Computed values

Within LDA (VWN), HfZr₂ in No. 191 is found to have a density of states within about 0.2 eV of the Fermi level of 0.829 states/eV per atom and a mean Fermi velocity of 3.556 10⁵ m/s.

TiAg₂ in No. 191 was studied in OFR2, where its density of states within about 0.2 eV of the Fermi level equals 0.831 states/eV per atom and its mean Fermi velocity equals 3.867 10⁵ m/s.

A (010)-oriented surface of WPt₅ in No. 65 (d_slab = 5.9 Å) was studied in optB88-vdW, where its density of states within about 0.2 eV of the Fermi level equals 1.260 states/eV per atom.

Within r2SCAN, Hf₂CN in No. 129 is found to have a density of states within about 0.2 eV of the Fermi level of 0.178 states/eV per atom.

Within MS-B86bl, a (110)-oriented surface of HfZr₂CN₂ in No. 139 (d_slab = 6.9 Å) is found to have a density of states within about 0.2 eV of the Fermi level of 0.215 states/eV per atom.

A (100)-oriented surface of Zr₄CoPt in No. 97 (d_slab = 13.0 Å) was studied in HSE06, where its density of states within about 0.2 eV of the Fermi level equals 0.888 states/eV per atom.

The (0001) surface of VSn2 in P6422 (9.7 Å film) was studied in PBEsol (remark: doubtful), where its density of states within about 0.2 eV of the Fermi level equals 0.957 states/eV per atom, its spin polarisation near the Fermi level equals 13.95 % and its largest spin moment on one atom equals 2.196 μB.

A (100)-oriented surface of Mg₄Rh₃Cu in No. 139 (d_slab = 4.4 Å) was studied in HSE06, where its density of states within about 0.2 eV of the Fermi level equals 0.348 states/eV per atom.

A (101̄1)-oriented surface of Rh₂Pd₃ in No. 166 (d_slab = 9.4 Å) was studied in optB88-vdW, where its density of states within about 0.2 eV of the Fermi level equals 1.718 states/eV per atom.

A (110) thin film of Zr₂TaFe (approximately 9 Å thick, with Co on the outermost Fe sites) was studied in r2SCAN, where its density of states within about 0.2 eV of the Fermi level equals 0.786 states/eV per atom.

Within LDA, a (100)-oriented surface of YTi₂Ir₂ in No. 139 (d_slab = 8.4 Å) is found to have a density of states within about 0.2 eV of the Fermi level of 1.312 states/eV per atom.

Pt₇Ga₂Sn in No. 139 was studied in PBEsol, where its density of states within about 0.2 eV of the Fermi level equals 0.325 states/eV per atom, its shear modulus (Hill average) equals 61.81 GPa, its Young's modulus (Hill average) equals 168.7 GPa, its elastic constant C11 equals 277.8 GPa, its elastic constant C12 equals 171.0 GPa and its elastic constant C13 equals 175.8 GPa.

A (101̄0)-oriented surface of Nb₂Ni₃Si Laves phase (d_slab = 12.5 Å) was studied in r2SCAN, where its density of states within about 0.2 eV of the Fermi level equals 1.293 states/eV per atom.

A (100)-oriented surface of VCo₄Ga₃ in No. 139 (d_slab = 6.0 Å) was studied in r2SCAN (remark: doubtful), where its density of states within about 0.2 eV of the Fermi level equals 0.598 states/eV per atom, its spin polarisation near the Fermi level equals -34.00 % and its largest spin moment on one atom equals 1.239 μB.

Within r2SCAN, a (110)-oriented surface of TaRhCoZn in No. 216 (d_slab = 8.5 Å) is found to have a density of states within about 0.2 eV of the Fermi level of 0.577 states/eV per atom, a spin polarisation near the Fermi level of 5.32 % and a largest spin moment on one atom of 1.123 μB.

Within PBEsol, the (10-10) surface of WNi3 in P63/mmc (8.7 Å film) is found to have a density of states within about 0.2 eV of the Fermi level of 0.784 states/eV per atom.

Within HSE06, a (110)-oriented surface of SnTe₃ in No. 129 (d_slab = 9.3 Å) is found to have a density of states within about 0.2 eV of the Fermi level of 0.271 states/eV per atom.

Within PBEsol, a (100)-oriented surface of TaGa₂Al in No. 139 (d_slab = 3.8 Å) (remark: doubtful) is found to have a density of states within about 0.2 eV of the Fermi level of 0.973 states/eV per atom.

CaPt₂AlSi in No. 129 was studied in optB88-vdW, where its density of states within about 0.2 eV of the Fermi level equals 0.589 states/eV per atom.

A (110)-oriented surface of Ru₂NiCu in No. 123 (d_slab = 7.2 Å) was studied in r²SCAN+rVV10, where its density of states within about 0.2 eV of the Fermi level equals 1.639 states/eV per atom.

Within HISS, a (010) thin film of Ba₄Ag₂N (thickness ≈ 12 Å, indices referred to the ordered cell, Sr substituted for the outermost Ba) is found to have a density of states within about 0.2 eV of the Fermi level of 0.699 states/eV per atom.

Within HSE06, a (110)-oriented surface of HfAuIn in No. 139 (d_slab = 4.8 Å) is found to have a density of states within about 0.2 eV of the Fermi level of 0.632 states/eV per atom.

Within HSE06, a (0001)-oriented surface of Pd₃Te₂ in No. 155 (d_slab = 7.9 Å) is found to have a density of states within about 0.2 eV of the Fermi level of 0.615 states/eV per atom.

A (100)-oriented surface of Ce₂Fe₂O₃S₂ in No. 139 (d_slab = 5.8 Å) was studied in PBEsol, where its density of states within about 0.2 eV of the Fermi level equals 1.358 states/eV per atom, its spin polarisation near the Fermi level equals -91.72 % and its largest spin moment on one atom equals 2.852 μB.

A (001)-oriented surface of HfCoSi₂ in No. 63 (d_slab = 13.6 Å) was studied in HSE06, where its density of states within about 0.2 eV of the Fermi level equals 0.325 states/eV per atom.

A (010)-oriented surface of Pd₅Au₄Ag₂ in No. 2 (d_slab = 14.5 Å) was studied in N12, where its density of states within about 0.2 eV of the Fermi level equals 0.543 states/eV per atom.

A (010)-oriented surface of Au₃Sb₂ in No. 55 (d_slab = 8.4 Å) was studied in HISS+SOC, where its density of states within about 0.2 eV of the Fermi level equals 0.303 states/eV per atom.

Within LDA, a sheet of TiOCl in Pmmn (1 layer) is found to have a density of states within about 0.2 eV of the Fermi level of 0.530 states/eV per atom.

Zr₂Ni₂Au in No. 127 was studied in vdW-DF-cx, where its density of states within about 0.2 eV of the Fermi level equals 0.651 states/eV per atom.

The (010) surface of Ca6Pd5Ag in Cmmm (22.3 Å film) was studied in PBEsol (remark: doubtful), where its density of states within about 0.2 eV of the Fermi level equals 0.297 states/eV per atom.

A (112̄0)-oriented surface of LaNiGe in No. 194 (d_slab = 6.2 Å) was studied in HSE06, where its density of states within about 0.2 eV of the Fermi level equals 0.768 states/eV per atom.

Pd₅AgZn₄ in No. 123 was studied in r2SCAN, where its density of states within about 0.2 eV of the Fermi level equals 0.229 states/eV per atom.